Computed values

With r2SCAN, we obtain for a Ga atom (bonded to 5 O; 2.47 Å from the defect) at an O vacancy holding two H (charge 0; as two H on metals; the missing O was bonded to 3 In and 1 Zn; nearest metals In at 2.2 Å, Zn at 2.2 Å, In at 2.3 Å, In at 2.5 Å and Ga at 3.2 Å) in a-In–Ga–Zn–O with cation ratio In:Ga:Zn = 4:1:1 (remark: not checked against measurements; a learned potential made the glass; with the core hole its sign may differ) an initial-state Ga 1s binding-energy shift (relative to its element's mean in the defect-free film) of -0.28 eV and an initial-state Ga 1s binding-energy shift (relative to the same atom without the defect) of 0.00 eV.
With PBEsol at r²SCAN's lattice, we obtain for Ta on Zr's site next to interstitial H in monoclinic ZrO2 (P21/c) (charge -1, C1 symmetry, local vibrational mode: the 2nd highest of 3) a harmonic wavenumber of 1211 cm-1.
Calculations on the second transition state in the aqueous cleavage of the Si-O bond of SiF3-OHf(OH)3 (a cluster model of a silicate of Hf) by HF (3 further explicit waters, etchant at 1 mol/L, associative path; at this point: 2 H transfers) with B3LYP-D4/C-PCM yield a Si-O distance (bond to the leaving group) of 1.648 Å and a magnitude of the imaginary frequency of 559 cm-1.
Calculations on a surface Zn atom (bonded to 3 O, and to C and Zn of the adsorbate; 1.2 Å below the adsorbate-free surface's top heavy atom) beside intact adsorbed ZnEt2 on hydroxyl-covered wurtzite-type ZnO(0001) bearing 5.6 bridge-bonded OH groups per square nanometer (coverage 0.92 per nm²) with PBEsol ΔSCF on r²SCAN+rVV10 geometries (remark: its lab check passed, but had no case like this; the slab has an unscreened polarization field; the slab's own field lowers the top's lines by roughly 0.2 eV against the substrate's; its calibration, in a metal, may not carry over; at best metastable, as a reacted form is lower; a bond of the surface opens) yield a core-level Zn 2p3/2 binding energy (from the vacuum level of the adsorbate-free surface, calibrated to one measured line) of 1024.69 eV.
With r2SCAN, we obtain for CdTe (F-43m, cubic) (in biaxial tension in (100), equal strains in the plane, free along its normal) a volume change (at 12% biaxial strain) of 2.1 %, a volume change (at 14% biaxial strain) of 1.6 %, a volume change (at 16% biaxial strain) of 1.2 % and a volume change (at 18% biaxial strain) of 1.2 %.
Calculations on HCl/θ-CuAl2(001) (Al termination, H precoverage 19.2 nm⁻²) (1.46 nm² cell) with rev-vdW-DF2 yield a Cl-H bond length within the adsorbate of 1.30 Å.
Calculations on a pair made of a Ga vacancy and a Sc-on-Ga substitution (V_Ga–Sc_Ga) in wurtzite GaN (charge -2, spin 1/2, about C1 symmetry, nucleus: N with 4 Ga at 1.95 to 1.96 Å, 2.97 Å from the atom with the most spin, the higher in isotropic coupling's size of 2 such) with PBEsol on HSE06 geometries yield an isotropic ¹⁴N hyperfine coupling a of 3.66 MHz, an axial ¹⁴N hyperfine coupling b (A∥ = a + 2b) of 2.15 MHz, a quadrupole coupling eQVzz/h of ¹⁴N of 0.07 MHz and a net spin on the atom (in its Voronoi cell) of 0.040 electrons.
With r2SCAN, we obtain for a pair made of a N-on-O substitution and a Li-on-Ga substitution (N_O–Li_Ga) in beta-Ga2O3 (charge +3, at a 4-fold site of Ga and a 3-fold site of O, C1 symmetry) a mean distance from N to 2 O neighbours (for the defect's N) of 1.248 Å, a bond length Li-O (the shortest at the defect) of 1.726 Å and a net spin moment of 0 μB.
Calculations on the (V_O + H) complex near the SiO2/Si0.75Ge0.25(001) interface with Si0.75Ge0.25 coherently strained to Si (0.3 Å into the Si0.75Ge0.25 from interface 1) with HSE06 (remark: one site in one model) yield a net spin moment (charge state 0) of 1 μB, a length of the H atom's shortest bond, to Si (charge state 0) of 1.488 Å, an intrinsic atomic orbital (IAO) charge of the H atom (charge state 0) of -0.11 e and a largest Hirshfeld spin of one atom, on Si (charge state 0) of 0.48 μB.
Calculations on the gas-phase ligand exchange Ta((CH3)3CN)(N(CH3)2)3 + SiH(CH3)3 → TaH((CH3)3CN)(N(CH3)2)2 + Si(CH3)3(N(CH3)2) with ωB97M-V//ωB97X-D3(BJ) (remark: not checked against measurements) yield a reaction enthalpy at 298 K of 30.9 kJ/mol, a Gibbs energy of reaction at 100 °C and 1 bar of 19.0 kJ/mol, a Gibbs energy of reaction at 200 °C and 1 bar of 15.7 kJ/mol, a Gibbs energy of reaction at 300 °C and 1 bar of 12.4 kJ/mol and a Gibbs energy of reaction at 400 °C and 1 bar of 9.1 kJ/mol.
With r²SCAN+rVV10, we obtain for the band of the bend of OH bonded to Si (mixed with the Si-O stretch of OH bonded to Si; motion of the slab's own bonds; the lower in wavenumber of 2 such; 2 modes per cell) at the reacting site after the step O-SiMe3* + AlCl3 → O-AlCl2* + SiMe3Cl (earlier: SiMe3(NMe2) binds at O-H and loses NMe2 as HNMe2) on α-cristobalite SiO2(101) slab bearing 4.9 single silanols (≡Si-OH) per square nanometer of surface (1.6 nm² cell) (remark: not checked against measurements; the product may have lower forms) an infrared intensity (per cell, field normal to the surface) of 44 km/mol.
Calculations on the reaction B-N + HBr → B-Br + H-N of one molecule with one B-N bond in sp²-hybridized amorphous BN (at one 1.44 Å bond picked as typical, with the attacked B bonded to 3 N, and the leaving N to 3 B at angles of 110° and 119° to the bond) with r²SCAN+rVV10 (remark: barely checked against measurements; the glass is a bond-switching model; probably about 0.2 eV too low, to judge by coupled cluster on molecules; the highest of 3 saddles) yield a transition-state energy (relative to the free gas and the empty glass) of 2.81 eV and an activation barrier (from the molecule's lowest state beside the bond) of 2.32 eV.
With RPBE, we obtain for Ag-doped Σ9 (221)[1-10] symmetric tilt grain boundary of fcc Rh (one solute atom per 0.87 nm²) (remark: only its sign in r2SCAN was checked against measurements) a Rice-Wang change in the work of separation per solute atom (negative if embrittling) (solute left where the cleavage finds it) of -0.65 eV.
Calculations on Zr substituted at the Ta position in non-crystalline Ta50N32O18 (mean over sites) with PBEsol on r²SCAN geometries (remark: not checked against measurements; a learned potential made the glass) yield a substitution energy (against bulk Zr and bulk Ta) of -0.69 eV.
With RPBE//rev-vdW-DF2, we obtain for the elementary step SiHCl3* → SiHCl2* + Cl* on Mo3Si(110) (Si termination) with CO pre-adsorbed at 3.0 per nm² (1.35 nm² cell) (remark: DFT didn't follow the whole path; the reactant is unbound in this method, so this means little) an activation barrier from the adsorbed reactant of 0.26 eV.
With DD-PBE0 on r²SCAN geometries, we obtain for one Sc atom incorporated in the a-SiC:H network with 42% H (mean over cells' lowest sites) (remark: not checked against measurements; the glass is a bond-switching model; charge or spin leaves the guest in some cells; a charge between them is left out, as it didn't stay on the guest) a transition level above valence band (+3/+1) of 0.33 eV.
With HISS, we obtain for a pair made of a Zn vacancy and an Al-on-Zn substitution (V_Zn–Al_Zn) in InGaZnO4 (P2/m, monoclinic) (with its cations ordered, net spin 1 μB at charge +2 and 0 μB at charge +1) (remark: one charge is never the lowest (negative U); this method missed its lab check) a transition level above valence band (+2/+1) of 1.57 eV and a transition level below conduction band (+2/+1) of 2.47 eV.
With rev-vdW-DF2, we obtain for Mg_2 cluster on the clean InP(110) surface (lowest form found, unreacted with the surface) (remark: the same calculation in r2SCAN+rVV10 missed its lab check; the flat form isn't level) an energy per atom relative to the bulk metal of 0.10 eV and a binding energy per atom against free atoms (positive if bound) of 1.28 eV.
Calculations on the gas-phase dissociative ionization e⁻ + Co(NH2)(cod) → Co(NH2)⁺ + cod + 2 e⁻ (cod: 1,5-cyclooctadiene) with B2GP-PLYP-D3(BJ)//ωB97X-D3(BJ) (remark: not checked against measurements; spin-contaminated) yield a thermochemical threshold energy at 0 K of 9.05 eV.
With r²SCAN on PBEsol geometries, we obtain for randomly placed Ag atoms on Ta sites in Ta (Im-3m) (3.0 per 100 lattice sites) a density of states at the Fermi level of 1.1 states/(eV atom).
With ωB97X-D3(BJ), we obtain for gaseous Ti(OMe)4(SMe2)⁻ (doublet, anion of: (dimethyl sulfide)tetramethoxotitanium) a Hirshfeld charge on the Ti atom of 0.40 e, a least positive Hirshfeld charge on one methoxo ligand of -0.38 e, a most positive Hirshfeld charge on one methoxo ligand of -0.37 e, a Hirshfeld charge on the dimethyl sulfide ligand of 0.08 e, a Hirshfeld spin population on the Ti atom of 0.89 and a lowest Hirshfeld spin population on one methoxo ligand of 0.01.
With ωB97M-V//ωB97X-D3(BJ), we obtain for gaseous Ni(SiHCl2)(acac) (acac: acetylacetonate) (remark: a ground state's spin is unsure) a ground-state spin multiplicity of 1.
With r2SCAN, we obtain for an Mo atom added to borophosphosilicate glass (3 B : 2 P : 14 Si) (charge +1, mean over cells) (remark: not checked against measurements; the glass is a bond-switching model; an electronic state is unsure) a barrier to migrate 10 Å from its lowest site of 2.33 eV.
Calculations on one He atom in amorphous MgAl2O4 (at one cell's bottleneck, in a ring of 4 Al and 4 O atoms, centred 1.67 Å from the nearest atom of the undisturbed glass, closest contact He to Al 2.00 Å, at the transition state) with r²SCAN+rVV10 (remark: a learned potential made the glass; bonds of the glass change) yield a harmonic wavenumber of the guest with the glass held still (highest mode) of 830 cm-1 and a harmonic wavenumber of the guest with the glass held still (2nd highest mode) of 690 cm-1.
Calculations on La/W co-substituted Pca2₁ HfO2 (La on 6.25% of cation sites, W on 3.12% of cation sites) (stress-free, one quasi-random Hf29La2WO64 cell) with r²SCAN+rVV10 (remark: not checked against measurements) yield a mean optical permittivity of 4.80.
Calculations on WO2Cl2* → WO2Cl* + Cl* on Si-terminated tetragonal WSi2(112) with 8.0 Cl/nm² preadsorbed (1.24 nm² cell) with rev-vdW-DF2 (remark: this method missed its lab check on clean surfaces' barriers; the surface itself rearranges; the layer rearranges into a higher form than its reference, and a lower one may exist; an adsorbed state may be short-lived; the layer has a lower arrangement that the search missed; the saddle has no imaginary mode on a rigid slab; may include a further rebuilding of the surface) yield an activation barrier from the adsorbed reactant of 0.14 eV.
With r2SCAN, we obtain for vacancy-compensated Ba-doped HfO2 (monoclinic, P21/c) with 6.25% Ba on cation sites and 3.12% vacancies on O sites (clamped to the polar phase's (111) plane at -2% biaxial strain, in its own lowest orientation, one quasi-random Hf30Ba2O62 cell) (remark: not checked against measurements; the monoclinic phase is strongly distorted) a shortest edge of the pseudocubic cell of 5.075 Å, a middle edge of the pseudocubic cell of 5.188 Å and a longest edge of the pseudocubic cell of 5.354 Å.
With r2SCAN, we obtain for an O atom (bonded to 3 Ga; 3.94 Å from the defect) at an O vacancy with one H 2.9 Å away (charge -1; as H on metal; the missing O was bonded to 3 Ga; the metals nearest to the vacant site are Ga at 1.5 Å, Ga at 1.6 Å, Ga at 2.1 Å, Ga at 3.1 Å and Ga at 3.5 Å) in amorphous ternary oxide containing gallium and zinc in a mole ratio of 5 to 1 (remark: such values missed their lab check; a learned potential made the glass; metals trap two of the electrons) a quadrupole coupling C_Q of ¹⁷O of 5.78 MHz and a field-gradient asymmetry η of 0.49.
With rev-vdW-DF2, we obtain for an adsorbed C atom on the Al-terminated RuAl(100) surface precovered with 11.2 CO/nm² (1.07 nm² cell) (remark: this method missed its lab check on clean surfaces; an adsorbed state may be short-lived) a formation energy (against CH4(g) and H2(g)) of 3.21 eV and a change in adsorption energy from the clean surface (positive if weaker) of 0.68 eV.
With HISS, we obtain for a Tc-on-In substitution (Tc_In) in bixbyite In2O3 (on the In site with 6 O neighbours at a mean 2.19 Å, net spin 1 μB at charge +3 and 2 μB at charge +2) (remark: the host also self-traps holes; such barriers missed their lab check, and real ones can be far lower) a classical capture barrier from the configuration-coordinate curves (hole capture at charge +2) of 0.00 eV and a Marcus capture barrier (hole capture at charge +2) of 0.01 eV.
Calculations on an In atom (with a share of the trapped electrons; neighbours O at 2.08, 2.11 and 2.18 Å; nearest metal In at 2.96 Å; 1.5 Å from the defect) at an O vacancy (charge 0; the missing O was bonded to 3 In; nearest metals In at 1.5 Å, In at 2.2 Å, In at 2.6 Å, In at 3.5 Å and Zn at 3.5 Å) in a-In–Ga–Zn–O with cation ratio In:Ga:Zn = 5:1:6 with r2SCAN (remark: not checked against measurements; a learned potential made the glass; includes a lasting rearrangement of the glass; with the core hole its sign may differ) yield an initial-state In 1s binding-energy shift (relative to its element's mean in the defect-free film) of 0.42 eV and an initial-state In 1s binding-energy shift (relative to the same atom without the defect) of 0.98 eV.
With r²SCAN on r²SCAN+rVV10 geometries, we obtain for a Sn atom (in C8H25N4Sn; bonded to 4 N, and to 2 O of the surface) of reacted Sn(NMe2)4 (turned into C8H25N4Sn (with H from the slab, on Hf and O)) on hydroxylated (001) surface of monoclinic HfO2 with 7.6 bridging OH groups per nm² (coverage 0.95 per nm²) (remark: other products may be lower) a Bader charge of Sn (ground state) of 2.26 e, a Bader charge of Sn (with the core hole, counting its charge) of 2.47 e and an adsorbate's gain of Bader electrons with the core hole (which overstates the charge transfer) of 0.24.